TASK run on an O vacancy with added H near the interface of SiO2 on the polar faces of GaN, 2.5 Å into the amorphous SiO2 from interface 1, the Ga face, (0001), of GaN against SiO2 (remark: one site in one model; the passivant doesn't stay bonded at the defect; the same calculation in HSE06 missed its lab check) finished: E(+1/-1) − EV, with EV of GaN = 1.88 eV
HISS run on N vacancy plus H close to the interface between Si₃N₄ and a polar face of GaN, 6.0 Å deep in GaN, interface 2, N-face (0001̄) GaN/Si₃N₄ (remark: one site in one model; one charge is only metastable; the same calculation in HSE06 missed its lab check) finished: E(0/-1) − EV, with EV of GaN = 4.26 eV
r²SCAN run on an O vacancy with added 2 H near the interface of Al2O3 on GaN(0001), 2.7 Å into the amorphous Al2O3 from interface 1, the Ga face, (0001), of GaN against Al2O3 (remark: one site in one model; a metastable level in HSE06; the passivant doesn't stay bonded at the defect; includes a wider rearrangement of the stack; the defect moves or rebonds away from this site; the same calculation in HSE06 missed its lab check) finished: E(+4/+3) − EV, with EV of GaN = 1.87 eV
TASK run on vacant N site close to the coherent, pseudomorphic Al₀.₅Ga₀.₅N/GaN(0001) interface, 6.1 Å into GaN from interface 2, N-face GaN (0001̄) / Al₀.₅Ga₀.₅N, 4-fold Ga coordination (remark: one site in one model; the same calculation in HSE06 missed its lab check) finished: E(+1/0) − EV, with EV of GaN = 2.68 eV, E(0/-1) − EV, with EV of GaN = 2.72 eV
HISS run on H interstitial defect near the HfO₂–GaN(0001) interface, 1.2 Å into the GaN from interface 1, the Ga face, (0001), of GaN against HfO2, bonded to 1 N at charge +1, bonded to 1 Ga + 1 Hf at charge -1 (remark: one site in one model; its depth differs with its charge; the same calculation in HSE06 missed its lab check) finished: E(+1/-1) − EV, with EV of GaN = 2.45 eV